| crystal | case | functional | remark | result |
|---|---|---|---|---|
| dissociation step *CCHCHCCO → *CCHCHC + *CO on the (111) facet of Pt | - | harmonic transition-state theory on r2SCAN+rVV10//rev-vdW-DF2 | the same calculation in rev-vdW-DF2 missed its lab check on barriers | log10 k_fwd (s⁻¹) at 200 °C 6.9; log10 k_fwd (s⁻¹) at 300 °C 8.0; log10 k_fwd (s⁻¹) at 400 °C 8.8; log10 of the backward rate constant in site⁻¹ s⁻¹ at 300 °C and unit coverages -0.6 |
| reaction IrCp(CO)2* → Ir(cyclo[CCHCHCHCH])(CO)2* + H* on Ir(111) precovered with 7.4 O per nm² | 1.61 nm² cell | harmonic transition-state theory on optB88-vdW//rev-vdW-DF2 | the same calculation in rev-vdW-DF2 missed its lab check on clean surfaces' barriers; the barrier may be far too high, as the path may not begin at the reactant's lowest pose; may be too fast, as any rise to the separated fragments isn't counted | log10 k_fwd (s⁻¹) at 200 °C -3.6; log10 k_fwd (s⁻¹) at 300 °C -0.7; log10 k_fwd (s⁻¹) at 400 °C 1.3; log₁₀ of the reaction probability per gas-surface collision at 300 °C, without blocking by the layer -0.3 |